Calculated properties

Formula  Symmetry  Functional  Remark  Result
AlB₂As₂Sb  Imm2  HSE06 hybrid DFT  doubtful: it includes the strain energy of another functional's geometry  heat of formation 0.08 eV atom⁻¹
MnPd5  P4/mmm  r2SCAN meta-GGA  not the ground state  heat of formation -0.19 eV atom⁻¹
Ge₃SnO₈  Pmmm  r2SCAN meta-GGA  without LO-TO splitting  highest-frequency Γ mode without LO–TO splitting 873 cm^-1
Cd₃HgSe₄  Pm-3m  DFT (PBEsol)  -  D(E) averaged from about 0.4 eV below to about 0.4 eV above EF 0.263 states/eV per atom; maximum zone-centre vibrational frequency of the computational cell 161.7 cm^-1